Simulation summary

Formula & Symmetry & Case & Functional & Remark & Result \\
\hline
rhombohedral Tb7RhBr12 & R-3, #148 & - & r2SCAN+rVV10 & 4f levels left out & calculated electronic band gap 0.16 eV \\
brownmillerite-type Ca2MnFeO5 & - & T/K = 300 & r2SCAN+U & - & cubic anharmonicity of the forces at classical thermal amplitudes as a percentage of the harmonic term 17; four-phonon percentage of the total scattering rate of heat-carrying phonons 6; percentage contribution of tunneling to thermal conductivity 17 \\